DFT results

Calculations on BPO4 [P3221] (at 15 GPa) with r2SCAN+D3(BJ) (remark: doubtful: it includes the strain energy of another functional's geometry) yield an enthalpy relative to the P3121 structure of -0.03 meV/atom.